Calculated properties

- K₂MgSiTe₄ (space group I4̄2m, no. 121): r2SCAN+rVV10 Vzz(K) 1.88 ×10²¹ V/m², asymmetry parameter η of the K EFG tensor 0.53, modulus of the potassium nuclear quadrupole coupling e²Qq/h 2.75 MHz, highest K NQR frequency 1.44 MHz, Vzz(Mg) -0.72 ×10²¹ V/m², asymmetry parameter η of the Mg EFG tensor 0.00
- Ti₂V₅Mo₂ (space group C2/m, no. 12): r²SCAN number of electrons in occupied 3d states per Ti atom 2.9, centre of gravity of the occupied Ti 3d states with respect to the Fermi energy -1.42 eV, number of electrons in occupied 3d states per V atom 3.9, centre of gravity of the occupied V 3d states with respect to the Fermi energy -1.49 eV, number of electrons in occupied 4d states per Mo atom 5.4, centre of gravity of the occupied Mo 4d states with respect to the Fermi energy -2.21 eV
- Bi2CrO6 (space group Aea2): HSE06 computed band-gap energy 2.58 eV [measured: Bi2CrO6 (phase not stated): band gap 2.05 eV]
- schmitterite (uranyl tellurite): r2SCAN+rVV10 shifted to the HSE06 gap index of refraction for a-polarized light (589 nm) 2.07, refractive index along the b axis at 589 nm 2.13, refractive index n in the crystallographic c direction at λ = 589 nm 2.16 [measured: UTeO5 (schmitterite, Pca21): refractive index 2.05 (at 589 nm, middle principal value); UTeO5 (schmitterite): refractive index 2.05 (single crystal, at 589 nm, middle principal value)]
- Au₂PdSn (space group I4̄m2, no. 119): r²SCAN density of states at the Fermi energy 0.40 per eV per atom
- In (space group R-3m): r²SCAN modulus of rigidity 12.7 GPa, Young's modulus of elasticity 34.5 GPa, negative ratio of transverse to axial strain 0.36, crystal density 7.02 g/cm³, hydrostatic bulk modulus 39.2 GPa, universal anisotropy index (5G_V/GR + KV/KR − 6) 6.1 [measured: In (I4/mmm): Young's modulus 10.8 GPa (in tension), density 7.279 g/cm³ (initial density of shock samples), bulk modulus 42 GPa; In (tetragonal, I4/mmm): shear modulus 3.8 GPa, Poisson's ratio 0.45]
- Mo₂Ni₃Pt₄ (space group C2/m, no. 12): r²SCAN total DOS at the Fermi energy calculated with SOC 0.58 per eV per atom
- Sr₄In₃Ge (space group Pmm2, no. 25): r²SCAN (remark: metallic, and in good metals electrons carry most of the heat) B/G 1.53, longitudinal elastic wave velocity (vl) 3.60 km/s, sound velocity vT (shear mode) 2.13 km/s, average sound velocity 2.36 km/s, Debye temp. 216 K, minimum lattice thermal conductivity κ_min 0.41 W m-1 K-1
- Sc₆Pd₂Zn (space group Immm, no. 71): r²SCAN net spin moment 0.00 μB per atom
- MgHf2Nb3N6 (space group C2/m): r²SCAN formation energy from the elements -1.47 eV/atom
- Y₂NiRhO₆ (space group C2/m, no. 12): HSE06 computed direct band gap 1.60 eV
- Chevrel-phase YbMo₆S₈: r²SCAN formation energy from the elements -1.04 eV/atom
- uranyl selenate (space group P2₁/c, no. 14): r²SCAN formation energy from the elements -1.95 eV/atom [measured: UO2(SeO4) (α): formation enthalpy -1539.3 kJ/mol (single crystal, 298.15 K, solution calorimetry)]
- Rb₅P₄ (space group C2/m, no. 12): r2SCAN+rVV10 atomic volume 31.3 Å^3/atom
- KN₂SO₂F₅ (space group P2₁/m, no. 11): r2SCAN+rVV10 Vzz(K) 0.45 ×10²¹ V/m², asymmetry parameter η of the K EFG tensor 0.43, modulus of the potassium nuclear quadrupole coupling e²Qq/h 0.653 MHz, highest K NQR frequency 0.336 MHz, Vzz(S) -7.92 ×10²¹ V/m², asymmetry parameter η of the S EFG tensor 0.05
- Ce₃Rh₄Si₄ (space group Immm, no. 71): r²SCAN net spin moment 0.22 μB per atom